Ir(cod)Cp adsorbed on Ir(111) precovered with 1.2 (Cp) per nm², 1.61 nm² cell, cod: 1,5-cyclooctadiene by RPBE//rev-vdW-DF2 (remark: the same calculation in rev-vdW-DF2 missed its lab check on clean surfaces; it binds differently on the clean surface) -> E_ads − E_ads(clean surface), positive if weaker 0.09 eV
interstitial-type O defect near the boundary of non-crystalline HfO2 on non-crystalline Al2O3, 4.4 Å into the amorphous HfO2 from interface 2, bonded to 1 Hf + 2 O at charge +2, bonded to 3 Hf at charge -2 by HISS (remark: one site in one model; not converged with the cell's size; the same calculation in HSE06 missed its lab check) -> effective correlation energy U_eff at charge state 0 1.27 eV, effective correlation energy U_eff at charge state -1 -1.35 eV
CoSi2(111) with Si–Co–Si trilayer termination and 0.9 S atoms nm⁻² adsorbed on the initially clean surface, removal of one surface atom as Co(g), 1.10 nm² cell by rev-vdW-DF2//r²SCAN+rVV10 (remark: not checked against measurements; an upper bound) -> energy of removal at the most favourable site found, using surface ligands where any are needed 5.87 eV
clean Rh(111) surface, F atom (bonded to C; one of 6 alike) of intact adsorbed hexafluoroacetylacetone (enol), coverage 1.01 per nm² by RPBE ΔSCF on r²SCAN+rVV10 geometries (remark: not checked against measurements) -> core-level F 1s binding-energy shift (relative to F bonded to C in gaseous Hhfac, a mean over 6 such atoms, after adding the adsorbate-free surface's work function) -2.38 eV
reaction Ni(tmeda)* → Ni(CH3N(CH2)CH2CH2N(CH3)CH3)* + H* on Al-terminated Ni2Al3(10-11), tmeda: tetramethylethylenediamine by rev-vdW-DF2 (remark: this method puts whole depositions too far uphill) -> surface reaction energy ΔE, each adsorbate in its own cell -0.33 eV
NiAl (space group Pm-3m), in tension along [210], other stresses relaxed by DFT-r2SCAN (remark: past the first instability in r2SCAN) -> bond length d of the most stretched Ni–Ni pair at a tensile strain of 45% 4.111 Å
OH-terminated α-cristobalite SiO2(101) with 4.9 OH nm⁻² as single silanols, reaction O-ZrI3* + H2O → O-ZrI2(OH)* + HI (co-reactant's ligand exchange; following O-H* + ZrI4 → O-ZrI3* + HI; the grafted Zr is bonded to one O and one OH of the surface), 1.63 nm² cell by r²SCAN+rVV10 (remark: not checked against measurements) -> E(separated products) − E(separated reactants) 0.13 eV, energy of the adsorbed products relative to the separated reactants, prior to desorption -0.36 eV, gaseous product desorption energy 0.48 eV
α-Al2O3 (space group R-3c), W incorporated on the Al sublattice, net spin 2 μB at charge -1 and 1 μB at charge -2 by DFT-HSE06 (remark: one charge is never the lowest (negative U); a lower state was found; such values missed their lab check) -> emission bandwidth at 0 K for hole capture by a center of charge -2 0.62 eV
InGaZnO4 (space group P2/m), vacancy on the Zn sublattice complexed with Al incorporated on the Ga sublattice, with its cations ordered, net spin 1 μB at charge -1 and 0 μB at charge -2 by HISS + one-dimensional multiphonon theory with HSE06 coupling (remark: one charge is never the lowest (negative U); the carrier changes its orbital on the way; from an extrapolated curve; near or past the s-wave limit, so it only shows fast capture; such values missed their lab check badly, and real capture can be far faster) -> direct MPE hole capture cross section at 300 K (initial charge -2) 2.4e-13 cm²
Mo (space group Im-3m), substitutional-interstitial Mn-O pair (Mn on the Mo site), 108-site supercell by PBEsol on rescaled r²SCAN geometries (remark: not checked against measurements; the functionals find different magnetic states) -> maximum binding energy among the configurations examined (attraction positive) 0.946 eV
a-In–Ga–Zn–O with cation ratio In:Ga:Zn = 3:1:1, Zn atom (bonded to 4 O; 2.69 Å from the defect) at an O vacancy holding one H (charge +1; as H on metal; the missing O was bonded to 2 In, 1 Ga and 1 Zn; nearest metals Ga at 1.8 Å, Zn at 2.3 Å, In at 2.6 Å, In at 2.9 Å and In at 3.1 Å) by HSE06 on r²SCAN geometries (remark: such values missed their lab check; a learned potential made the glass; the sign means little, as η is near 1) -> ⁶⁷Zn C_Q -19.2 MHz
a-In–Ga–Zn–O with cation ratio In:Ga:Zn = 1:4:1, Zn atom (bonded to 4 O; 3.92 Å from the defect) at interstitial H (charge -1; as a hydroxyl; nearest metals Ga at 2.3 Å, Ga at 2.5 Å, Ga at 2.5 Å, Ga at 2.9 Å and In at 3.3 Å) by LAK on r²SCAN geometries (remark: such values missed their lab check; a learned potential made the glass; metals trap two of the electrons, and in HSE06 such forms are almost never as stable as charge +1; includes a lasting rearrangement of the glass) -> ⁶⁷Zn C_Q -15.1 MHz